| Crystal | Case | Functional | Remark | Result |
|---|---|---|---|---|
| reaction SiHCl3* → SiHCl2* + Cl* on Si-terminated MnP-type RhSi(011) (axes b < a < c) precovered with 3.8 CH2CHCH2 per nm² | 1.58 nm² surface supercell | r2SCAN+rVV10//rev-vdW-DF2 | the same calculation in rev-vdW-DF2 missed its lab check on clean surfaces' barriers; the layer has a lower arrangement that the search missed; the layer rearranges into a higher form than its reference, and a lower one may exist; the clean surface's value is doubtful; the saddle is mainly another motion than the bond's breaking; it binds differently on the clean surface; further bonds break past the saddle | energy of the transition state less that on the clean surface, both relative to the gas 0.43 eV |
| an antiparallel bilayer of GaSe-type AlS on PtS2 in AbC AccA stacking | sites lettered from the bottom, anions in capitals, strained to a common lattice | rev-vdW-DF2 | not checked against measurements | interlayer spacing between the facing atomic planes 2.998 Å; electrostatic potential step (vacuum above minus below) 254.1 mV; interlayer shear mode of rigid layers 21.6 cm-1; interlayer breathing mode of rigid layers 35.0 cm-1 |